Simulation summary

According to DFT (r2SCAN), BaVSbO6 (P312) has a hole mass (harmonic mean over directions) of 1.989 m_e.
According to DFT-PBEsol, La2S2Se (No. 71) has a hole mass (harmonic mean over directions) of 0.636 m_e, a shear modulus (Hill average) of 15.55 GPa, a Young's modulus (Hill average) of 42.36 GPa, a Poisson's ratio (Hill average) of 0.362 and a longitudinal speed of sound in a polycrystal of 4.066 km/s.
At the DFT (r2SCAN) level, KGaSnSeS3 (P1) shows a hole mass (harmonic mean over directions) of 1.064 m_e.
According to vdW-DF3-opt1, Ag2InGaGeO6 (C2) has a hole mass (harmonic mean over directions) of 1.811 m_e and an energy of mixing from Ag2In2GeO6 and Ag2Ga2GeO6 in the C2/m structure of 13.19 meV/atom.
According to r2SCAN+rVV10, Rh4Ti3HfAs4 (No. 215) has a hole mass (harmonic mean over directions) of 0.477 m_e and an energy of mixing from TiRhAs and HfRhAs in the F-43m structure of 6.781 meV/atom.
At the DFT-PBEsol level, GaTaO4 (Cmmm) shows a hole mass (harmonic mean over directions) of 1.749 m_e, a shear modulus (Hill average) of 100.7 GPa, a Young's modulus (Hill average) of 259.9 GPa, a Poisson's ratio (Hill average) of 0.290 and a longitudinal speed of sound in a polycrystal of 6.540 km/s.
According to DFT (LDA), ZnMgCs2STe2 (No. 8) has a hole mass (harmonic mean over directions) of 0.535 m_e.
According to hybrid DFT (HSE06), HgMnIn2F6 (No. 225) has a hole mass (harmonic mean over directions) of 1.629 m_e and a largest spin moment on one atom of 2.718 μB.
At the rMS-RPBEl level, CdNa4N2 (No. 166) (remark: doubtful) shows a hole mass (harmonic mean over directions) of 2.544 m_e.
According to r2SCAN+D3(BJ), GaInAg2O4 (No. 187) (remark: doubtful) has a hole mass (harmonic mean over directions) of 1.257 m_e.
According to DFT (r2SCAN), SrCa2TeO6 (R-3) has a hole mass (harmonic mean over directions) of 2.748 m_e.
According to DFT (r2SCAN), KSr2SbO (P4/mmm) has a hole mass (harmonic mean over directions) of 0.294 m_e.
At the r2SCAN+rVV10+SOC level, TlCsBr2 (No. 166) (remark: doubtful) shows a hole mass (harmonic mean over directions) of 1.421 m_e.
According to DFT (r2SCAN), In3AlGeO8 (No. 8) has a hole mass (harmonic mean over directions) of 1.728 m_e.
According to SG4, AuRb3I2 (No. 71) has a hole mass (harmonic mean over directions) of 3.482 m_e.
At the DFT-PBEsol level, LiZn2InSe4 (I-42m) shows a hole mass (harmonic mean over directions) of 0.313 m_e, a shear modulus (Hill average) of 19.81 GPa, a Young's modulus (Hill average) of 52.21 GPa, an elastic constant C11 of 62.17 GPa and an elastic constant C12 of 39.44 GPa.
At the LAK level, YScN2 (No. 47) shows a hole mass (harmonic mean over directions) of 0.381 m_e.
At the DFT (r2SCAN) level, Rh4TiHf3Sb4 (No. 215) shows a hole mass (harmonic mean over directions) of 0.422 m_e.
At the AK13 level, HgMgNa2F6 (No. 146) (remark: doubtful) shows a hole mass (harmonic mean over directions) of 5.935 m_e.
At the SG4 level, PtSe6Br2 (No. 2) shows a hole mass (harmonic mean over directions) of 0.857 m_e.
According to mBEEF, PbSbNO2 (No. 46) (remark: doubtful: the gap is so narrow that the bands may be inverted) has a hole mass (harmonic mean over directions) of 0.612 m_e.
According to DFT (r2SCAN), InLuK2O4 (No. 10) (remark: doubtful) has a hole mass (harmonic mean over directions) of 1.689 m_e.
According to DFT (r2SCAN), Al2GaIn2N5 (No. 44) has a hole mass (harmonic mean over directions) of 0.440 m_e.
According to DFT-PBEsol, GaInZnSeS2Te (No. 1) has a hole mass (harmonic mean over directions) of 0.284 m_e, a shear modulus (Hill average) of 21.02 GPa, a Young's modulus (Hill average) of 53.37 GPa, a highest zone-centre vibration of the computed cell of 324.8 cm⁻¹, an energy of mixing from ZnInGaSe3Te and ZnInGaS3Te in the P1 structure of 1.783 meV/atom and a Poisson's ratio (Hill average) of 0.270.
According to WC, YLaCN2O2 (No. 156) (remark: doubtful) has a hole mass (harmonic mean over directions) of 1.843 m_e.
At the DFT (r2SCAN) level, BiRuTa (No. 216) shows a hole mass (harmonic mean over directions) of 0.639 m_e.
At the WC level, RuSrCs2O6 (No. 225) (remark: doubtful) shows a hole mass (harmonic mean over directions) of 3.566 m_e.
At the optPBE-vdW level, Cs6OTeS (No. 156) (remark: doubtful) shows a hole mass (harmonic mean over directions) of 1.687 m_e.
According to DFT-PBEsol, CaSrCs2H6 (No. 225) has a hole mass (harmonic mean over directions) of 0.814 m_e, a shear modulus (Hill average) of 17.81 GPa, a Young's modulus (Hill average) of 42.52 GPa, an elastic constant C11 of 51.45 GPa and an elastic constant C12 of 8.99 GPa.
According to DFT-PBEsol, InGa5Al2O12 (P1) (remark: doubtful) has a hole mass (harmonic mean over directions) of 2.598 m_e.
At the AM05 level, NbTaBi2O8 (No. 5) shows a hole mass (harmonic mean over directions) of 0.702 m_e.
At the vdW-DF3-opt1 level, CdSiF6 (No. 148) (remark: doubtful) shows a hole mass (harmonic mean over directions) of 2.526 m_e.